Simulation summary

Formula & Symmetry & Case & Method & Mean nearest-neighbour distance [Å] & Distance between the top and bottom atomic planes of the slab [Å] & Minimum nearest-neighbour distance [Å] \\
\hline
Fe$_2$Pd$_8$Al(001) slab & C2/m, monoclinic & 11.6 Å film & DFT (PBEsol) & 2.584 & 10.82 & 2.467 \\
ordered IrIn$_{0.2}$Ga$_{0.8}$(101) slab & P4/mmm, tetragonal & 11.8 Å film & r2SCAN meta-GGA & 2.529 & 11.53 & 2.456 \\
Cs$_3$ReO$_4$(100) slab & I$\bar{4}$2m, tetragonal & 13.4 Å film & r2SCAN meta-GGA & 2.249 & 12.22 & 1.800 \\
BiSb$_3$Te$_6$(010) slab & P2$_1$/m, monoclinic & 6.4 Å film & DFT (PBEsol) & 2.863 & 6.432 & 2.762 \\